Simulation summary

Formula  Space group  Case  Theory  Remark  Result
amorphous multicomponent oxide with In, Ga and Zn cations in a mole ratio of 2:3:1  -  Ga atom (neighbours O at 1.81, 1.81 and 1.84 Å; nearest metal In at 3.01 Å; 1.91 Å from the defect) with the most spin in its sphere at an O vacancy (charge +1; the missing O was bonded to 2 In and 2 Ga; nearest metals Ga at 1.9 Å, In at 2.0 Å, In at 2.6 Å, Ga at 2.7 Å and Zn at 3.0 Å)  r2SCAN  a learned potential made the glass; this form is never the stable one in HSE06  site-projected s spin magnetisation (PAW sphere) 0.060 electrons; p-orbital spin population in the atom's PAW sphere 0.086 electrons; d-projected spin population within the atomic PAW sphere 0.013 electrons
amorphous HfF4  -  reaction Hf(CO)2* + 4 F* → Hf vacancy + HfF4(CO)2(g) at a top Hf atom (originally bonded to 6 F), 1.39 nm² cell  HSE06-D3(BJ)//r2SCAN+rVV10  not checked against measurements; a state may be metastable; one site of one small amorphous model  energy cost of releasing the etch product from the surface into the gas phase 2.63 eV
isolated neutral P–Nb atom pair  -  lowest-lying state found, measured from the free-atom dissociation limit  scalar-relativistic CCSD(T)  not checked against measurements  energy relative to the separated atoms at R = 0.6 Å 665.4 eV; energy relative to the separated atoms at R = 0.7 Å 410.8 eV; energy relative to the separated atoms at R = 0.8 Å 265.2 eV; energy relative to the separated atoms at R = 0.9 Å 172.1 eV; energy relative to the separated atoms at R = 1 Å 110.4 eV; energy relative to the separated atoms at R = 1.1 Å 70.20 eV
amorphous InGaZnO4 of low density (4.75 g/cm³)  -  O atom (neighbours Zn at 1.89 Å (which has 4 O), In at 2.07 Å (3 O), In at 2.15 Å (5 O); 2.95 Å from the defect) at an O vacancy holding one H (charge 0; as H on metal; the missing O was bonded to 2 In, 1 Ga and 1 Zn; nearest metals Zn at 2.0 Å, Ga at 2.2 Å, In at 2.6 Å, In at 2.9 Å and Ga at 3.2 Å)  LAK on r2SCAN geometries  a learned potential made the glass; this form is never the stable one in HSE06  site-projected s spin magnetisation (PAW sphere) 0.008 electrons; p-orbital spin population in the atom's PAW sphere 0.080 electrons
amorphous In-Ga mixed oxide with a molar In-to-Ga ratio of 1:1  -  In atom (bonded to 4 O and 1 H; to 5 O without the defect; 1.97 Å from the defect) at an O vacancy holding one H (charge -1; as H on metal; the missing O was bonded to 3 In; nearest metals In at 1.6 Å, In at 2.1 Å, Ga at 3.1 Å, In at 3.5 Å and In at 3.6 Å)  r2SCAN  not checked against measurements; a learned potential made the glass; it may ionize in a larger cell; metals trap two of the electrons, and in HSE06 such forms are almost never as stable as charge +1; without the cell's charged background, about 0.2 eV higher per unit of positive charge; with the core hole its sign may differ  In 1s binding energy shift in the initial-state approximation, relative to the In mean in the pristine film 0.30 eV; In 1s binding energy shift without final-state effects, relative to the same atom in the absence of the defect 0.29 eV
reaction Rh(acac)* → Rh(CH3C(O)CHC(CH2)O)* + H* on Rh(211)  -  acac: acetylacetonate  RPBE//rev-vdW-DF2  -  E_TS − E_IS, with the adsorbed reactant as initial state 0.55 eV
alpha-quartz SiO2  P3221  P on Si's site next to interstitial F, charge +1, spin 1/2, about C1 symmetry  DD-PBE0 on HSE06 geometries  HSE06, which gave the structure, may spread the hole too far  summed spin population Σρ(F) 0.00 electrons; summed spin population Σρ(O) 1.01 electrons; summed spin population Σρ(P) 0.00 electrons; summed spin population Σρ(Si) -0.01 electrons
gas-phase dissociative electron attachment e⁻ + GeMe3(OSiMe3) → GeMe3 + OSiMe3⁻  -  -  PBE0-D3(BJ)//ωB97X-D3(BJ)  not checked against measurements  thermodynamic energy threshold E_thr at 0 K 1.87 eV
hydrolysis of Si(OSiH₃)₂(NH₂)-NHSiH₃ (a SiON cluster model) at the Si-N bond by liquid water  -  in neat water with 3 additional explicit waters, associative route  ωB97M-V/SMD//B3LYP-D4  this method missed its lab check  ΔG of the reactant complex vs. separated reactants (25 °C) 17.5 kJ/mol; Gibbs free energy of the first transition state (Si-O bond formation and 3 H transfers) relative to the separated reactants at 25 °C 86.8 kJ/mol; relative Gibbs energy of intermediate 1 (adduct, 25 °C, separated reactants = 0) -5.5 kJ/mol; G_rel of the 2nd TS (2 H transfers, T = 25 °C, zero at isolated reactants) 49.9 kJ/mol; relative Gibbs energy of the adduct INT2 (25 °C, separated reactants as zero) 18.9 kJ/mol; Gibbs free energy of the product complex relative to the separated reactants at 25 °C -33.5 kJ/mol
isolated neutral Zn–Kr atom pair  -  lowest-lying state found, measured from the free-atom dissociation limit  scalar-relativistic PBE0  not checked against measurements  energy relative to the separated atoms at R = 2 Å 3.232 eV; energy relative to the separated atoms at R = 2.2 Å 1.842 eV; energy relative to the separated atoms at R = 2.4 Å 1.072 eV; energy relative to the separated atoms at R = 2.6 Å 0.624 eV; energy relative to the separated atoms at R = 2.8 Å 0.358 eV; energy relative to the separated atoms at R = 3 Å 0.200 eV
SiO₂ glass with six Si atoms per OH group (represented by Si₃₆O₇₅H₆)  -  one triplet O2 molecule  rev-vdW-DF2 on r2SCAN+rVV10 geometries  not checked against measurements; the glass is a bond-switching model; the search can miss sites where the gas takes an electron or reacts  ΔE_sol (free gas → lowest-energy site, negative if exothermic, median over 5 cells) -0.24 eV
4H-silicon carbide  -  boron interstitial (Bᵢ), most favourable atomic arrangement for each defect charge  HSE06  not checked against measurements  lowest principal elastic dipole moment at charge +2 and E_F = E_v (positive sign: defect expands the lattice) 3.1 eV; P_2 (principal elastic dipole components ordered P_1 ≤ P_2 ≤ P_3, positive = expansive), q = +2, E_F = E_VBM 3.1 eV; highest principal component of the elastic dipole tensor, P_max (charge state +2, Fermi level at the valence band maximum, positive for expansion of the host) 5.2 eV
the reaction SiClI* → SiI* + Cl* on Si-terminated TaSi2(10-12)  -  -  rev-vdW-DF2  not checked against measurements  reaction energy with each species adsorbed separately -0.76 eV
oxygen-vacancy–sulfur complex near the interface of an amorphous HfO₂ film on amorphous In₂O₃  -  in the amorphous HfO₂, 1.0 Å away from interface 1  HISS  one site in one model; one charge is only metastable; the same calculation in HSE06 missed its lab check  +2/+1 trap level above the valence band edge of amorphous In₂O₃ 3.45 eV
gas-phase negative ion formation via e⁻ + TeHBr → TeH + Br⁻  -  -  ωB97M-V//ωB97X-D3(BJ)  not checked against measurements  thermodynamic energy threshold E_thr at 0 K -1.30 eV
macedonite (lead titanate)  -  yttrium substituting for titanium (YTi)  DD-RSH-CAM  not converged with the cell's size; this method missed its lab check on levels  ZPL position for electron capture by a center of charge 0 3.43 eV; relaxation energy for electron capture in charge state 0 0.95 eV; mean energy of the phonons coupled to electron capture by a center of charge 0 50 meV; lower-bound Huang-Rhys factor for capture of an electron by the defect with charge 0 19.2; configuration-coordinate crossing-point barrier for electron capture by the 0 charge state 1.62 eV; luminescence band maximum for radiative capture of an electron by the defect with charge 0 2.48 eV
clean Si₀.₅Ge₀.₅(001)-(2×1) strained to Si (−2.0%)  -  reaction SiH3CH3(g) → SiH2CH3* + H* (dissociative adsorption) at the two atoms of one dimer (bare Si and bare Si), surface cell area 2.36 nm²  transition-state theory on rev-vdW-DF2//r2SCAN+rVV10  r2SCAN+rVV10 missed its lab check on barriers; one random arrangement of the alloy  log rate (base 10, s⁻¹ per free site) with the gas at 1 Torr as the initial state, at 400 °C 1.6; log rate (base 10, s⁻¹ per free site) with the gas at 1 Torr as the initial state, at 600 °C 1.7; log rate (base 10, s⁻¹ per free site) with the gas at 1 Torr as the initial state, at 800 °C 1.7; log rate (base 10, s⁻¹ per free site) with the gas at 1 Torr as the initial state, at 1000 °C 1.8; log10 of the rate constant in s⁻¹ from the adsorbed state at 400 °C 9.2; log10 of the rate constant in s⁻¹ from the adsorbed state at 600 °C 9.9
post-reaction complex of the abstraction RhCl(PF₃)₂ + SiH₃ → Rh(PF₃)₂ + SiH₃Cl in the gas phase  -  total electron spin 1/2  ωB97X-D3(BJ)  -  S − ΣS(free reactants) at 298 K, 1 bar -136.8 J/(mol K); Rh–Si bond length (additional bond between the reactants) 2.34 Å; order of the additional rhodium-silicon bond between the two reacting species from Mayer analysis 0.62; length of the shorter additional bond between the reactants (Rh-H) 1.87 Å; MBO(Rh–H) for the shorter additional inter-reactant bond 0.27; Rh–H bond length for the longer additional bond between the two reactants 1.90 Å
AlN(101̄0) with one OH on each surface Al atom and one H on each surface N atom  -  Si atom (in C3H9Si; bonded to 3 C, and to O of the surface) of the adsorbed product of the step O-H* + SiMe3(NMe2) → O-SiMe3* + HNMe2, surface coverage 1.08 nm⁻²  r2SCAN on r2SCAN+rVV10 geometries  the surface is metastable, as it has a lower form; the product may have lower forms  ground-state q_Bader(Si) 2.91 e; Bader charge on core-ionised Si, counting the hole's positive charge 2.28 e; gain in QTAIM electron population of the adsorbate due to the core hole (exaggerates the charge transfer) 0.22
gas-phase dissociation ScCl3(SMe2)⁺ → ScCl3⁺ + Me2S  -  -  ωB97M-V//ωB97X-D3(BJ)  not checked against measurements  fragmentation energy at 0 K 2.71 eV
H2S adsorbed on bare monoclinic HfO2(-111)  -  coverage 0.76 per nm², intact  r2SCAN+rVV10  not checked against measurements; at best metastable, as a reacted form is lower in r2SCAN+rVV10  E_slab+ads − E_slab − E_ads,free -0.90 eV
gas-phase dissociation GaMe(CF3) → Ga(CF3) + CH3  -  -  B2GP-PLYP-D3(BJ)//ωB97X-D3(BJ)  not checked against measurements  BDE at 0 K 1.28 eV
gas-phase reaction SiH2(NMe2)2 + H2O → SiH2(NMe2)(OH) + HNMe2  -  -  transition-state theory on r2SCAN-D4//PBE0-D3(BJ)  not checked against measurements; the barrier from the reactants' complex may be much higher  log10 of the rate per molecule in s⁻¹ at a co-reactant partial pressure of 100 Pa and 200 °C -3.9; log10 of the rate per molecule in s⁻¹ at a co-reactant partial pressure of 100 Pa and 300 °C -2.9; log10 of the rate per molecule in s⁻¹ at a co-reactant partial pressure of 100 Pa and 400 °C -2.1
a bilayer of WSSe (Se-W-S from the bottom) on WSSe (S-W-Se from the bottom) in AbA CbC stacking  -  sites lettered from the bottom, anions in capitals  r2SCAN+rVV10  not checked against measurements  ΔE_tot w.r.t. AbA BaB stacking 25.74 meV per unit cell; interlayer spacing d (between the facing atomic planes) 3.442 Å; ω_shear (rigid layers) 9.1 1/cm; interlayer breathing mode of rigid layers 24.4 1/cm